cyclo[CH2CH2CHCHCH] adsorbed on Pt(111) / rev-vdW-DF2 / smallest bond length between C of the adsorbate and Pt of the surface 2.11 Å / length of the longest C-C bond within the adsorbed species 1.55 Å